Calculated properties

TiCoAl2, (11-20) film, about 8 Å thick (on the ordered crystal's own axes)
functional: PBEsol
net magnetic moment μ: 0.30 μ_B/atom

RuRh3Co2(11-20) slab (No. 156), t_film = 5.3 Å
functional: r²SCAN
net magnetic moment μ: 1.30 μ_B/atom

Y3Co2Zn(110) slab (No. 123), t_film = 9.4 Å
functional: r²SCAN
net magnetic moment μ: 0.21 μ_B/atom

BaCoSi(100) slab (No. 129), t_film = 9.7 Å
functional: PBEsol
net magnetic moment μ: 0.05 μ_B/atom

Co3Pt3Ni (No. 160)
functional: r²SCAN
net magnetic moment μ: 1.07 μ_B/atom

Ru2Ir2Co5Pt (C2/m)
functional: PBEsol
net magnetic moment μ: 0.66 μ_B/atom

MnRhPtAl (F-43m), (110) surface, 6.4 Å film
functional: PBEsol
net magnetic moment μ: 1.11 μ_B/atom

LaCoPoO6 (P312), (11-20) surface, 5.2 Å film
functional: vdW-DF2
net magnetic moment μ: 0.22 μ_B/atom

Ir2Co3Ag(11-20) slab (No. 156), t_film = 6.6 Å
functional: HSE06
net magnetic moment μ: 1.21 μ_B/atom

Co2PtNiAl2(110) slab (No. 99), t_film = 5.9 Å
functional: PBEsol
net magnetic moment μ: 0.29 μ_B/atom

V2AgO6(100) slab (No. 2), t_film = 10.4 Å
functional: r²SCAN
remark: doubtful
net magnetic moment μ: 0.11 μ_B/atom

Cu2Co2Cl6IBr (No. 1)
functional: HSE06
net magnetic moment μ: 0.67 μ_B/atom

Mn8N (No. 225)
functional: BEEF-vdW
remark: doubtful
net magnetic moment μ: 0.05 μ_B/atom

Mn2Ge (No. 69)
functional: rev-vdW-DF2
net magnetic moment μ: 1.73 μ_B/atom

BaSrFe4Se8 (No. 83)
functional: r²SCAN
remark: not the ground state
net magnetic moment μ: 0.86 μ_B/atom

PdFeOTe(101) slab (No. 129), t_film = 3.5 Å
functional: HSE06
remark: doubtful: the cells may differ in a second way, such as a distortion that only some of them made, so their differences needn't come from the stated change
net magnetic moment μ: 0.93 μ_B/atom